{"compound": "monoclinic BiSb3Se4Te2", "space_group": "Cm, no. 8", "method": "optB86b-vdW", "remark": "doubtful: it includes the strain energy of another functional's geometry", "excess enthalpy over a mechanical mixture of R3m Sb2Se2Te and R3m Bi2Se2Te [meV per atom]": 6.770}